r2SCAN gives monoclinic Fe5Mn (Cm, #8) a calculated band gap of 0.00 eV.